At the PBE level, Sc$_{3}$B$_{2}$N$_{5}$ (C2/m) shows a mean distance from the B site to its 6 nearest neighbours of 1.934 Å.